- the gas-phase ion-pair formation e⁻ + MgH → Mg⁺ + H⁻ + e⁻: B2GP-PLYP-D3(BJ)//ωB97X-D3(BJ) (remark: not checked against measurements) thermodynamic threshold (T = 0 K) 8.26 eV
- amorphous InGaZnO4 (cooled at 3 K/ps), Zn atom (bonded to 4 O; 3.87 Å from the defect) at an O vacancy (charge 0; the missing O was bonded to 1 Ga and 2 Zn; nearest metals Ga at 1.4 Å, Zn at 1.8 Å, Zn at 1.9 Å, Ga at 2.9 Å and Ga at 3.0 Å): LAK on r2SCAN geometries (remark: such values missed their lab check; a learned potential made the glass) ⁶⁷Zn NMR quadrupolar coupling parameter C_Q 26.6 MHz
- (110)-oriented silicon with hydrogen surface termination outside the reaction site, band of the Ge-Si stretch of SiH bonded to two Cl and Ge (mixed with the skeletal bend at SiH bonded to two Cl and Ge; one mode per cell) at the reacting site after the step SiH2Cl2(g) → SiHCl2* + H* (at two bonded surface atoms (bare Ge and bare Ge)), 1.3 nm² cell: PBEsol (remark: the product may have lower forms) d_avg of the bonds involved in the stretching mode 2.400 Å
- I3 La4 Si4 [No. 12], r2SCAN structure, axes b < c < a: PBEsol (remark: without dispersion, so weakly bound layers or chains may lie too far apart) mean Fermi velocity vF 3.47 ×10⁵ m/s